* reaction Ni(CH2CHCH2)Cp(g) + 5 AlH3(N(CH3)3)(g) → NiAl3(s) + AlH2(CH2CHCH2)(g) + AlCp(g) + 5 N(CH3)3(g) + 13/2 H2(g): ωB97M(2) with measured sublimation enthalpies and rev-vdW-DF2's formation energy of the solid (remark: the same calculation in ωB97M-V missed its lab check) reaction enthalpy ΔH at T = 298 K 1.42 eV
* reaction Ni(iPr-dad)2(g) + 12 HCOOH(g) → Ni(s) + 4 HCN(g) + 24 CO(g) + 26 H2(g), iPr-dad: 1,4-diisopropyl-1,4-diazabutadiene: ωB97M-V with measured sublimation enthalpies (remark: this method missed its lab check) reaction enthalpy ΔH at T = 298 K 26.45 eV
* reaction Ti(C6H6)2(g) + 2 SiHCl3(g) + 4 H2(g) → TiSi2(s) + 4/3 C6H6(g) + 2 C2H4(g) + 6 HCl(g): CCSD(T) with measured sublimation enthalpies and rev-vdW-DF2's formation energy of the solid reaction enthalpy ΔH at T = 298 K 3.20 eV
* formation of CoSi₂(s), 4 PF₃(g) and 6 HCl(g) from CoH(PF₃)₄(g), Si₂Cl₆(g) and 5/2 H₂(g): ωB97M(2) with measured sublimation enthalpies and rev-vdW-DF2's formation energy of the solid (remark: the same calculation in ωB97M-V missed its lab check) reaction enthalpy ΔH at T = 298 K 6.85 eV
* deposition of solid Ir from one Ir(CH₂CHCH₂)₃(g) and 3 HCHO(g), releasing 3 CH₂CCH₂(g), 3 CO(g) and 9/2 H₂(g): ωB97M-V with measured sublimation enthalpies (remark: this method missed its lab check) reaction enthalpy ΔH at T = 298 K 3.29 eV
* reaction RhF6(g) + (CH3)3CNH2(g) → Rh(s) + CH3CCH(g) + HCN(g) + 6 HF(g): CCSD(T) with measured sublimation enthalpies reaction enthalpy ΔH at T = 298 K -6.14 eV
* the reaction Pt(acac)2(g) + 5 H2(g) → Pt(s) + 4 CO(g) + 6 CH4(g), acac: acetylacetonate: CCSD(T) with measured sublimation enthalpies reaction enthalpy ΔH at T = 298 K -3.19 eV
* reaction 2 Ru(Me-amd)2(CO)2(g) + 3/2 Si2H6(g) → Ru2Si3(s) + 4 CH3NCCH2(g) + 4 HCN(g) + 4 CO(g) + 21/2 H2(g), Me-amd: N,N'-dimethylacetamidinate: ωB97M(2) with measured sublimation enthalpies and rev-vdW-DF2's formation energy of the solid (remark: the same calculation in ωB97M-V missed its lab check) reaction enthalpy ΔH at T = 298 K 11.20 eV
* the reaction Ni(CO)4(g) + 2 SiH3Cl(g) → NiSi(s) + SiH2Cl2(g) + 4 CO(g) + 2 H2(g): CCSD(T) with measured sublimation enthalpies and rev-vdW-DF2's formation energy of the solid reaction enthalpy ΔH at T = 298 K 0.48 eV
* reaction Ru(PhEt)(chd)(g) + O3(g) → Ru(s) + PhEt(g) + C6H6(g) + O2(g) + H2O(g), PhEt: ethylbenzene, chd: 1,3-cyclohexadiene: ωB97M(2) with measured sublimation enthalpies (remark: the same calculation in ωB97M-V missed its lab check) reaction enthalpy ΔH at T = 298 K -4.71 eV
* reaction 5 Ni(CH2CHCH2)Cp(g) + 13 Al(C2H5)3(g) → Ni5Al3(s) + 5 Al(C2H5)2Cp(g) + 5 Al(CH2CHCH2)(C2H5)2(g) + 19 C2H4(g) + 19/2 H2(g): ωB97M-V with measured sublimation enthalpies and rev-vdW-DF2's formation energy of the solid (remark: this method missed its lab check) reaction enthalpy ΔH at T = 298 K 3.34 eV
* reaction Ru(acac)2(CO)2(g) + Al(CH3)3(g) → RuAl(s) + 9/4 CHCCCH(g) + 6 CO(g) + 37/4 H2(g), acac: acetylacetonate: ωB97M-V with measured sublimation enthalpies and rev-vdW-DF2's formation energy of the solid (remark: this method missed its lab check) reaction enthalpy ΔH at T = 298 K 15.19 eV
* reaction 5 MoOCl4(g) + 13/3 Si3H8(g) → Mo5Si3(s) + 5 SiCl4(g) + 5 SiO(g) + 52/3 H2(g): ωB97M-V with measured sublimation enthalpies and rev-vdW-DF2's formation energy of the solid (remark: this method missed its lab check) reaction enthalpy ΔH at T = 298 K -20.94 eV
* reaction Ti(CH3CH(CH3)O)4(g) + Al(C2H5)3(g) → TiAl(s) + 15/4 CH3CH(CH3)OH(g) + 1/4 CH3CHCH2(g) + 23/8 C2H4(g) + 1/4 CO(g): ωB97M(2) with measured sublimation enthalpies and rev-vdW-DF2's formation energy of the solid (remark: the same calculation in ωB97M-V missed its lab check) reaction enthalpy ΔH at T = 298 K 6.11 eV
* reaction 2 Cu(hfac)(cod)(g) → Cu(s) + Cu(hfac)2(g) + 2 cod(g), cod: 1,5-cyclooctadiene, hfac: hexafluoroacetylacetonate: ωB97M-V with measured sublimation enthalpies (remark: this method missed its lab check) reaction enthalpy ΔH at T = 298 K 0.76 eV
* reaction 3 Mo(N(CH3)2)4(g) + SiH3N(CH3)2(g) → Mo3Si(s) + 8 HN(CH3)2(g) + 5 CH3NCH2(g): CCSD(T) with measured sublimation enthalpies and rev-vdW-DF2's formation energy of the solid reaction enthalpy ΔH at T = 298 K -2.39 eV